Crystal; System; Theory; Remark; Result
threefold-coordinated N with a dangling bond (bonded to three Ga) near the SiO₂/GaN(1-100) interface; 1.0 Å into the GaN from interface 1; hybrid DFT (HSE06); "one site in one model; this method failed its lab check on Si and SiC"; "Et − Ev (0/-1), GaN 1.41 eV; trap level (0/-1) below EC of GaN 1.80 eV; defect level (0/-1) above EV of a-SiO₂ 2.31 eV; separation between the amorphous SiO₂ conduction-band edge and the 0/-1 trap level, EC − Et 5.17 eV"
Ga vacancy near the interface of Al2O3 on GaN(0001); 0.8 Å into the GaN from interface 1, the Ga face, (0001), of GaN against Al2O3, at a site bonded to 3 N + 1 O; DFT (r2SCAN); "one site in one model; a metastable level in HSE06; the defect moves or rebonds away from this site; includes a wider rearrangement of the stack; not converged with the cell's size; a broken-symmetry spin state; the same calculation in HSE06 missed its lab check"; Et − Ev (+1/0), GaN 1.06 eV